Cs5Nb2S4Cl9 (Immm), electrons / r2SCAN+SOC (remark: The electrons are so heavy that they may hop rather than move in bands, which the calculation assumes) / Seebeck coefficient α for a doping density of 1e+18/cm³ at 600 K: -730 μV/K / Seebeck coefficient α for a doping density of 1e+19/cm³ at 600 K: -532 μV/K / Seebeck coefficient α for a doping density of 1e+20/cm³ at 600 K: -332 μV/K / Seebeck coefficient α for a doping density of 1e+21/cm³ at 600 K: -118 μV/K
Ca2(SO3)(SO4) (P-1, no. 2), electrons / HSE06+SOC / Seebeck coefficient α for a doping density of 1e+18/cm³ at 600 K: -723 μV/K / Seebeck coefficient α for a doping density of 1e+19/cm³ at 600 K: -525 μV/K / Seebeck coefficient α for a doping density of 1e+20/cm³ at 600 K: -328 μV/K / Seebeck coefficient α for a doping density of 1e+21/cm³ at 600 K: -137 μV/K
Sc2AlF9 (P-3m1, no. 164), holes / HSE06+SOC / Seebeck coefficient α for a doping density of 1e+18/cm³ at 600 K: 860 μV/K / Seebeck coefficient α for a doping density of 1e+19/cm³ at 600 K: 662 μV/K / Seebeck coefficient α for a doping density of 1e+20/cm³ at 600 K: 463 μV/K / Seebeck coefficient α for a doping density of 1e+21/cm³ at 600 K: 264 μV/K
InGa2As3 (Cc, no. 9), holes / r2SCAN+SOC (remark: The undoped crystal's own electrons and holes change the coefficient by 10 μV/K or more up to 10¹⁸ per cm³ at 900 K, and the second set's often at heavier doping and lower temperature too. Those values hang on the gap, and on giving electrons and holes the same relaxation time. r2SCAN usually makes a gap too narrow. HSE06 gives these bands a gap of 0.91 eV) / Seebeck coefficient α for a doping density of 1e+18/cm³ at 600 K: 546 μV/K / Seebeck coefficient α for a doping density of 1e+19/cm³ at 600 K: 357 μV/K / Seebeck coefficient α for a doping density of 1e+20/cm³ at 600 K: 182 μV/K / Seebeck coefficient α for a doping density of 1e+21/cm³ at 600 K: 75 μV/K
Lu3TaO7 (P-1, no. 2), electrons / r2SCAN+SOC / Seebeck coefficient α for a doping density of 1e+18/cm³ at 600 K: -720 μV/K / Seebeck coefficient α for a doping density of 1e+19/cm³ at 600 K: -522 μV/K / Seebeck coefficient α for a doping density of 1e+20/cm³ at 600 K: -324 μV/K / Seebeck coefficient α for a doping density of 1e+21/cm³ at 600 K: -133 μV/K
BaSr2O3 (Immm, no. 71), holes / r2SCAN+SOC / Seebeck coefficient α for a doping density of 1e+18/cm³ at 600 K: 767 μV/K / Seebeck coefficient α for a doping density of 1e+19/cm³ at 600 K: 568 μV/K / Seebeck coefficient α for a doping density of 1e+20/cm³ at 600 K: 369 μV/K / Seebeck coefficient α for a doping density of 1e+21/cm³ at 600 K: 164 μV/K
rocksalt erbium bismuthide, holes / r2SCAN+SOC (remark: The undoped crystal's own electrons and holes change the coefficient by 10 μV/K or more up to 10²¹ per cm³ at 300 K, up to 10²¹ at 600 K and up to 10²¹ at 900 K, and the second set's often at heavier doping and lower temperature too. Those values, of which some even have their sign reversed, hang on the overlap, and on giving electrons and holes the same relaxation time. r2SCAN can close a real gap. In the DFT code and without spin-orbit coupling, HSE06 gives these bands no gap) / Seebeck coefficient α for a doping density of 1e+18/cm³ at 600 K: -12 μV/K / Seebeck coefficient α for a doping density of 1e+19/cm³ at 600 K: -12 μV/K / Seebeck coefficient α for a doping density of 1e+20/cm³ at 600 K: -12 μV/K / Seebeck coefficient α for a doping density of 1e+21/cm³ at 600 K: -1 μV/K
AgInO(SeO4) (C2/c), holes / r2SCAN+SOC (remark: The undoped crystal's own electrons and holes change the coefficient by 10 μV/K or more up to 10¹⁹ per cm³ at 900 K, and the second set's often at heavier doping and lower temperature too. Those values, of which some even have their sign reversed, hang on the gap, and on giving electrons and holes the same relaxation time. r2SCAN usually makes a gap too narrow. HSE06 gives these bands a gap of 2.26 eV) / Seebeck coefficient α for a doping density of 1e+18/cm³ at 600 K: 753 μV/K / Seebeck coefficient α for a doping density of 1e+19/cm³ at 600 K: 555 μV/K / Seebeck coefficient α for a doping density of 1e+20/cm³ at 600 K: 358 μV/K / Seebeck coefficient α for a doping density of 1e+21/cm³ at 600 K: 171 μV/K